We ran DFT (r2SCAN) on Ni4GaGe3 (space group Cm) and found that its bulk modulus is 154 GPa.
We ran DFT (r2SCAN) on PtGaO4 (space group I4_1md) and found that its interband ε2 (3 eV) is 2.3 and its interband ε2 (5 eV) is 7.9.